Simulation summary

1. solid Mg(tmeda)(hfac)2, molecular crystal in the C2/c structure, primitive cell of 2 formula units: PBE0-D4//rev-vdW-DF2 (remark: the same calculation in rev-vdW-DF2 missed its lab check on differences between like compounds) Δ<sub>sub</sub>H at 298 K 94.8 kJ mol⁻¹
2. sublimation 1/2 Ga2(C7H17N2O)2(Me)4(s) → GaC9H23N2O(g) (C7H17N2O has SMILES CN(C)CC([O-])CN(C)C), molecular crystal, P-1 symmetry, 1 formula unit per primitive cell, putative structure isotypic with the In analogue, ordered stand-in for a disordered structure: rev-vdW-DF2 (remark: this method missed its lab check on differences between like compounds; this functional's sublimation energies depend on the pseudopotentials) Δ<sub>sub</sub>H at 298 K 110.6 kJ mol⁻¹